First-principles data

Formula	Symmetry	System	Functional	Remark	Surface energy σ [J m-2]
Fe3Si	Fm-3m	(110) surface, 5.9 Å film	r2SCAN	doubtful: it includes the strain energy of another functional's geometry	2.16
ferroelectric LiNbO3	R3c	(11-20) surface, 7.8 Å film	LDA	doubtful: it includes the strain energy of another functional's geometry	1.54